Computed values

crystal, space group, case, method, density of states within about 0.4 eV of the Fermi level [states/eV per atom]
Nb₇Ru₆B₈, P6/m, "gallium incorporated on the boron sublattice (Ga_B) (6-fold site), 1/16 substitution", PBEsol, 0.431
Pt₆Cu₅Al, C2/m, -, PBEsol, 0.643
Ba6IrPt2, R-3, "Y substituting for Ba, 1 in 24", r²SCAN+SOC, 0.644
Hf₂ZrC₂N, P3m1, "molybdenum incorporated on the hafnium sublattice (Mo_Hf) (next to 3 C and 3 N), 1/8 substitution", PBEsol, 0.258